compound, symmetry, case, method, remark, result
alpha-quartz SiO2, P3221, "P on Si's site next to a vacancy of Si, net spin 1 μB at charge 0 and 0 μB at charge -1, in a metastable form at charge -1", HISS, "the carrier moves to other atoms on the way, and a lower barrier may exist; one vibration describes it poorly; such barriers missed their lab check, and real ones can be far lower", Marcus activation energy for hole capture by the defect in charge state -1 0.90 eV
OH-terminated amorphous HfO2 (6.7 OH nm⁻²), -, "O atom (bonded to C, and to Hf of the surface; accepting an H bond from O) of intact adsorbed HCHO, coverage 0.84 per nm²", r2SCAN ΔSCF on r2SCAN+rVV10 geometries, "its lab check passed, but had no case like this; one small patch, and a learned potential made the glass; at best metastable, as a reacted form is lower; a bond of the surface opens", "O 1s core ionization energy (relative to the vacuum level of the surface with no adsorbate, calibrated using one experimental peak) 536.08 eV; EB(O 1s) − EB(substrate O 1s) 1.73 eV; O 1s BE shift from the substrate line (initial-state part only) 0.58 eV; final-state contribution to the O 1s core-level shift relative to the substrate peak 1.15 eV"